Task: estimate the r²SCAN result for a Ti substitutional on Hf in HfZrO4 in Pc, monoclinic (an ordered alloy, in its lowest form at each charge) (remark: the supercell may bias an open shell's anisotropy; not checked against measurements).
Answer: slope of defect formation energy vs. (001) biaxial tensile strain, charge state -1, Fermi level at VBM 31 meV/% and strain derivative of the defect formation energy under uniaxial tension along [100], charge state -1, Fermi level at the VBM 33 meV/%